DFT results

## 3C-SiC, Nb_Si defect, q = +1
HSE06 hybrid DFT results
remark: from a small supercell, whose images affect the defect strongly
Nb–C distance to the 4 nearest C neighbors: 2.01 angstrom
stretching force constant between niobium and each of its 4 nearest carbon atoms: 15.7 eV/Å²